DFT results

compound	space group	theory	HSE06 electronic dielectric constant
HgP2	P-3m1	HSE06, on the structure from r²SCAN+D4	18.97
Al2V4O9	P-3c1	HSE06, on the structure from r²SCAN	5.04
alpha-Zn3V2O8	-	HSE06, on the structure from r²SCAN	4.22
BaPd2S3	P21/m	HSE06, on the structure from r²SCAN+rVV10	7.57
ordered Cd0.25Zn0.75Se	P-43m	HSE06, on the structure from HSEsol	6.07
BaCr2O4	Pmmn	HSE06, on the structure from r²SCAN+U	4.06
ordered Ga0.5Al0.5Sb	R3m	HSE06, on the structure from r²SCAN+rVV10	11.74
jeppeite (K2Ti6O13)	-	HSE06, on the structure from r²SCANh	4.36
sanmartinite (ZnWO4)	-	HSE06, on the structure from r²SCANh	4.50
Sr9Cu2Zn4O14	C2/m	HSE06, on the structure from r²SCAN	3.60
Na2ZrSe3	C2/m	HSE06, on the structure from r²SCAN	6.21
PdPS	Pbcn	HSE06, on the structure from r²SCAN+rVV10	10.34